Calculated properties

the prereaction complex for the ligand exchange HfH3(CH3O)(g) + BH3(g) → HfH4(g) + BH2OCH3(g) (singlet state) was studied in ωB97X-D3(BJ), where its bond order (Mayer) of the additional H···B bonding interaction between the reactants equals 0.70 and its net charge of the first reactant fragment from Hirshfeld population analysis equals 0.17 e.